r2SCAN meta-GGA run on Ba3N2O12Si6 (#147), T/K = 600 finished: frequency at 50% cumulative lattice thermal conductivity = 79 cm⁻¹, frequency at 90% cumulative lattice thermal conductivity = 580 cm⁻¹
r²SCAN with spin–orbit coupling run on ordered Ba1.5Sr0.5Si (#26) (remark: The undoped crystal's own electrons and holes change the coefficient by 10 μV/K or more up to 10¹⁹ per cm³ at 600 K and up to 10²⁰ at 900 K, and the second set's often at heavier doping and lower temperature too. Those values, of which some even have their sign reversed, hang on the gap, and on giving electrons and holes the same relaxation time. r2SCAN usually makes a gap too narrow. HSE06 gives these bands a gap of 0.60 eV) finished: undoped electrical conductivity over relaxation time along the c axis at 300 K = 0.00040 ×10¹⁸ per Ω m s, undoped electrical conductivity over relaxation time along the c axis at 600 K = 0.068 ×10¹⁸ per Ω m s, undoped electrical conductivity over relaxation time along the c axis at 900 K = 0.52 ×10¹⁸ per Ω m s
r²SCAN+rVV10 run on N2O6Pd (#14) finished: E_f = -0.35 eV per atom [lab value: N2O6Pd (phase not stated): formation enthalpy = -272 kJ/mol (298 K, anhydrous)]
r²SCAN+rVV10 run on MgHgTe2 (I-42d) finished: root-mean-square displacement of magnesium along the c axis at 298 K = 0.150 angstrom, Mg RMS displacement ⊥ c at 298 K = 0.150 angstrom, root-mean-square displacement of mercury along the c axis at 298 K = 0.183 angstrom, Hg RMS displacement ⊥ c at 298 K = 0.193 angstrom, root-mean-square displacement of tellurium along the c axis at 298 K = 0.140 angstrom, Te RMS displacement ⊥ c at 298 K = 0.141 angstrom
r²SCAN and HSE06 run on Ba2CuO6Ta (#225) finished: static relative permittivity = 34.6
r²SCAN with spin–orbit coupling run on CuIn3P2Te2 (#115), mobile holes (h⁺) (remark: The undoped crystal's own electrons and holes change the coefficient by 10 μV/K or more up to 10¹⁹ per cm³ at 600 K and up to 10¹⁹ at 900 K, and the second set's often at heavier doping and lower temperature too. Those values, of which some even have their sign reversed, hang on the gap, and on giving electrons and holes the same relaxation time. r2SCAN usually makes a gap too narrow. HSE06 gives these bands a gap of 0.66 eV) finished: maximum power factor divided by relaxation time at 300 K with a Seebeck coefficient magnitude of at least 100 μV/K = 6.7 ×10¹⁰ W/(m K² s)
r²SCAN+U run on Mn2VO6 (P42/mnm) finished: F_vib including zero-point energy at 50 K = 78 meV/atom, F_vib including zero-point energy at 100 K = 78 meV/atom, F_vib including zero-point energy at 200 K = 73 meV/atom, F_vib including zero-point energy at 298 K = 62 meV/atom, F_vib including zero-point energy at 600 K = -6 meV/atom, F_vib including zero-point energy at 1000 K = -150 meV/atom
r2SCAN meta-GGA run on AgGaS4Si (#82) finished: centre of the most intense infrared absorption band = 523 cm⁻¹, absolute infrared intensity of the most intense band = 964 km/mol, total infrared absorption intensity = 2553 km/mol, largest ω_LO among the polar modes = 552 cm⁻¹